the aqueous cleavage of the Si-H bond of Si(BH3⁻)(SiH3)(OH)-H (a cluster model of silicon with boron) by F⁻ (3 further explicit waters, etchant at 1 mol/L, an alternative to the lowest path found, associative path) was studied in r2SCAN-D4/SMD//B3LYP-D4 (remark: this method missed its lab check; continuum solvation is poor at so high a charge), where its largest free energy barrier at 25 °C measured from the reactants or any preceding minimum equals 103.3 kJ/mol.
Within ωB97M-V/C-PCM//B3LYP-D4, NH$_{3}$-assisted hydrolysis of the Mo–O bond in the MoO$_{3}$ cluster model MoO$_{2}$(OH)-OMoO$_{2}$OH in aqueous solution (3 further explicit waters, etchant at 1 mol/L, hydrolysis) (remark: this method missed its lab check; the metal has fewer neighbors than in many solids, so may react far more easily than its film; the metal may hold too few waters; ωB97M-V's barriers on metals are below measured ones; forms with a further bridge, which can be much lower, were left out) is found to have a largest free energy barrier at 25 °C measured from the reactants or any preceding minimum of 29.1 kJ/mol and a log10 of the pseudo-first-order Eyring rate constant per bond in s⁻¹ at 25 °C and 1 mol/L etchant of 7.7.
Within ωB97M-V/SMD//B3LYP-D4, Si-Si scission by OH⁻(aq) (Si model cluster: SiH$_{2}$(SiH$_{3}$)-SiH$_{3}$) (3 further explicit waters, etchant at 1 mol/L, associative path) (remark: this method missed its lab check) is found to have a largest free energy barrier at 25 °C measured from the reactants or any preceding minimum of 54.0 kJ/mol, a log10 of the pseudo-first-order Eyring rate constant per bond in s⁻¹ at 25 °C and 1 mol/L etchant of 3.3 and a log k$_{2}$ (Eyring, per bond, k$_{2}$ in M⁻¹ s⁻¹, 25 °C, infinite dilution) of 3.3.
Within ωB97M-V/SMD//B3LYP-D4, Si–O bond rupture in the Si(NHSiH$_{3}$)$_{2}$(OH)-OSiH$_{3}$ cluster model of silicon oxynitride on acid hydrolysis by H$_{3}$O⁺ in aqueous medium (3 further explicit waters, etchant at 1 mol/L, associative path) (remark: this method missed its lab check) is found to have a largest free energy barrier at 25 °C measured from the reactants or any preceding minimum of 60.5 kJ/mol, a log10 of the pseudo-first-order Eyring rate constant per bond in s⁻¹ at 25 °C and 1 mol/L etchant of 2.2 and a log k$_{2}$ (Eyring, per bond, k$_{2}$ in M⁻¹ s⁻¹, 25 °C, infinite dilution) of 2.2.
Within PBE0-D3(BJ)/SMD//B3LYP-D4, the aqueous cleavage of the Si-Ge bond of Si(OH)3-GeH3 (a cluster model of SiGe) by HF2⁻ (3 further explicit waters, etchant at 1 mol/L, associative path) (remark: this method missed its lab check; ωB97M-V's barriers for Ge and SiGe are far above those from measured etch rates) is found to have a largest free energy barrier at 25 °C measured from the reactants or any preceding minimum of 47.5 kJ/mol and a log10 of the pseudo-first-order Eyring rate constant per bond in s⁻¹ at 25 °C and 1 mol/L etchant of 4.5.
the aqueous cleavage of the Si-O bond of Si(OH)2-O in the ring Si(OH)2O(SiH2O)4 (a cluster model of SiO2) by HF with H3O⁺ (3 further explicit waters, etchant at 1 mol/L, its parts already together, an alternative to the lowest path found, associative path) was studied in LC-ωPBE-D3(BJ)/SMD//B3LYP-D4 (remark: this method missed its lab check), where its largest free energy barrier at 25 °C measured from the reactants or any preceding minimum equals 67.3 kJ/mol.
Si–O bond cleavage in Si(OH)$_{2}$F-OSiH$_{3}$ (a cluster model of SiO$_{2}$) by NH$_{3}$ in aqueous solution (3 further explicit waters, etchant at 1 mol/L, associative path) was studied in r2SCAN-D4/SMD//B3LYP-D4 (remark: this method missed its lab check), where its largest free energy barrier at 25 °C measured from the reactants or any preceding minimum equals 83.3 kJ/mol and its log10 of the pseudo-first-order Eyring rate constant per bond in s⁻¹ at 25 °C and 1 mol/L etchant equals -1.8.
HF-assisted hydrolysis of the Si–O bond in the SiO$_{2}$ cluster model SiF$_{3}$-OSiH$_{3}$ in aqueous solution (3 further explicit waters, etchant at 1 mol/L, an alternative to the lowest path found, associative path) was studied in DLPNO-CCSD(T)/CBS//B3LYP-D4 plus ωB97M-V/SMD solvation (remark: this method missed its lab check), where its largest free energy barrier at 25 °C measured from the reactants or any preceding minimum equals 57.9 kJ/mol.
Within PBE0-D3(BJ)/SMD//B3LYP-D4, the aqueous cleavage of the Si-C bond of Si(CH2SiH3)F2-CH2SiH3 (a cluster model of SiC or SiCO) by OH⁻ (3 further explicit waters, etchant at 1 mol/L, associative path) (remark: this method missed its lab check) is found to have a largest free energy barrier at 25 °C measured from the reactants or any preceding minimum of 114.4 kJ/mol and a log10 of the pseudo-first-order Eyring rate constant per bond in s⁻¹ at 25 °C and 1 mol/L etchant of -7.3.
Within r2SCAN-D4/SMD//B3LYP-D4, the cleavage of the Si–N bond of the silicon nitride cluster model Si(NH$_{2}$)$_{3}$-N(SiH$_{3}$)$_{2}$ by NH$_{3}$ in aqueous solution (3 further explicit waters, etchant at 1 mol/L, associative path) (remark: this method missed its lab check; ωB97M-V's Si-N barriers are far below those from measured etch rates) is found to have a largest free energy barrier at 25 °C measured from the reactants or any preceding minimum of 112.6 kJ/mol and a log10 of the pseudo-first-order Eyring rate constant per bond in s⁻¹ at 25 °C and 1 mol/L etchant of -6.9.
Within r2SCAN-D4/SMD//B3LYP-D4, the aqueous cleavage of the Si-Si bond of Si(OH)3-SiH3 (a cluster model of silicon) by F⁻ (no further explicit waters, etchant at 1 mol/L, associative path) (remark: this method missed its lab check; with so few waters the separated reactants lie too high, so the etchant seems too reactive) is found to have a largest free energy barrier at 25 °C measured from the reactants or any preceding minimum of 24.4 kJ/mol and a log10 of the pseudo-first-order Eyring rate constant per bond in s⁻¹ at 25 °C and 1 mol/L etchant of 8.5.
the aqueous-phase oxidation of Si(OH)$_{3}$-SiH$_{3}$ (a model cluster for silicon) by HO$_{2}$⁻ at the Si-Si bond (2 further explicit waters, etchant at 1 mol/L, multistep oxidation) was studied in r2SCAN-D4/SMD//B3LYP-D4 (remark: this method missed its lab check), where its largest free energy barrier at 25 °C measured from the reactants or any preceding minimum equals 28.1 kJ/mol and its log10 of the pseudo-first-order Eyring rate constant per bond in s⁻¹ at 25 °C and 1 mol/L etchant equals 7.9.